Simulation summary

When BaNiH4 (space group #63) is calculated with derived from the RPA on the volume (on r2SCAN's orbitals), the mass density ρ within the random phase approximation (RPA) is 4.86 g/cm^3.

We ran derived from the RPA on the volume (on r2SCAN's orbitals) on BiInO3 (space group P-1) and found that its mass density ρ within the random phase approximation (RPA) is 8.48 g/cm^3.

When sulvanite-type Cu3TaSe4 (space group P-43m) is calculated with derived from the RPA on the volume (on r2SCAN's orbitals), the mass density ρ within the random phase approximation (RPA) is 6.36 g/cm^3.

We ran derived from the RPA on the volume (on r2SCAN's orbitals) on CaCo2AlSi2 (space group #63) and found that its mass density ρ within the random phase approximation (RPA) is 4.40 g/cm^3.